Crystal & Case & Method & Maximum eigenvalue of the atom's 3×3 on-site Hessian block (all other atoms frozen) [eV/Å²] & on-site IFC (intermediate axis, other atoms fixed) [eV/Å²] & on-site force constant along the softest direction (all other atoms fixed) [eV/Å²] \\
\hline
4H-SiC & F_C–O_i pair, 4H polytype, charge 0, Cs symmetry, atom: the defect's O, with 2 Si as neighbours & r²SCAN & 47.2 & 18.9 & 5.52 \\